1. BaMnS3 [Pnma, No. 62]: r²SCAN incompressibility 45 GPa
2. ZrFeCo [Imma, No. 74]: r²SCAN incompressibility 146 GPa
3. caesium auride oxide [P6_3/mmc, No. 194]: r2SCAN+rVV10 incompressibility 14 GPa
4. MgIr2Cu [C2/m]: r²SCAN incompressibility 198 GPa